Calculated properties

According to DFT (r2SCAN), ZrAg5Sn2 (space group Pmm2) (-1% biaxial strain in the (100) plane) has a distance from tin to the furthest atom in its first coordination sphere of 3.355 Å and a lattice strain perpendicular to the (100) planes of 0.957 %.
At the DFT (PBEsol) level, MgSnH3 (space group Cmcm) (at 2 GPa) shows a distance from tin to the furthest atom in its first coordination sphere of 2.469 Å and a volume change of -4.654 %.
At the DFT (PBE) level, ordered Sn0.125Ge0.875 (space group Cm) (external pressure of 2 GPa) shows a distance from tin to the furthest atom in its first coordination sphere of 2.639 Å and a volume change of -3.276 %.
At the DFT (PBE) level, the Ag-Cu-Sn compound Ag2CuSn (space group P21/m) ((001) plane strained biaxially by +1.2%) shows a distance from tin to the furthest atom in its first coordination sphere of 3.194 Å and a lattice strain perpendicular to the (001) planes of -2.065 %.
According to DFT (PBEsol), Ag3Cu3Sn2 (space group Pmm2) has a distance from tin to the furthest atom in its first coordination sphere of 3.006 Å.
According to DFT (PBE), SnSi2C3 (space group Cm) (-1.5% biaxial strain in the (001) plane) has a distance from tin to the furthest atom in its first coordination sphere of 2.162 Å and a lattice strain perpendicular to the (001) planes of 0.462 %.
At the rev-vdW-DF2 level, Sn2OH2 (space group C2/m) ((010) plane strained biaxially by +0.75%) shows a distance from tin to the furthest atom in its first coordination sphere of 2.190 Å and a lattice strain perpendicular to the (010) planes of -0.051 %.
At the DFT (PBE) level, ordered Sn0.25Ge0.25Si0.5O2 (space group P1) (+0.8% [001] uniaxial strain) shows a distance from tin to the furthest atom in its first coordination sphere of 1.963 Å and an average strain perpendicular to the loading direction of -0.183 %.
According to DFT (PBEsol), ordered Sn0.5Ge0.5 (space group F222) ((100) plane strained biaxially by -1.2%) has a distance from tin to the furthest atom in its first coordination sphere of 3.069 Å and a lattice strain perpendicular to the (100) planes of 0.998 %.
According to DFT (PBE), ordered Sn0.75Ge0.25O2 (space group Immm) (+0.75% [010] uniaxial strain) has a distance from tin to the furthest atom in its first coordination sphere of 2.114 Å and an average strain perpendicular to the loading direction of -0.095 %.
According to DFT (PBE), the Au-In-Sn compound Au4In3Sn (space group Pmm2) ((010) plane strained biaxially by -3%) has a distance from tin to the furthest atom in its first coordination sphere of 3.039 Å.
According to DFT (PBE), strontium zirconium tin oxide (Sr2ZrSnO6) (space group C2/m) ((001) plane strained biaxially by +0.75%) has a distance from tin to the furthest atom in its first coordination sphere of 2.097 Å and a lattice strain perpendicular to the (001) planes of -0.548 %.
According to rev-vdW-DF2, β-SnSe (space group Cmcm) (+0.8% biaxial strain in the (010) plane) has a distance from tin to the furthest atom in its first coordination sphere of 3.047 Å and a lattice strain perpendicular to the (010) planes of -0.184 %.
At the DFT (PBEsol) level, SnMgO2 (space group P21/m) (-1% biaxial strain in the (001) plane) shows a distance from tin to the furthest atom in its first coordination sphere of 2.270 Å and a lattice strain perpendicular to the (001) planes of 0.636 %.
According to DFT (r2SCAN), Pb3GeSn2 (space group Imm2) (+3% biaxial strain in the (010) plane) has a distance from tin to the furthest atom in its first coordination sphere of 2.967 Å and a lattice strain perpendicular to the (010) planes of -1.855 %.
According to DFT (r2SCAN), Pt3Zn3Sn2 (space group Pmm2) (+2% uniaxial strain along [100]) has a distance from tin to the furthest atom in its first coordination sphere of 3.009 Å and an average strain perpendicular to the loading direction of -0.825 %.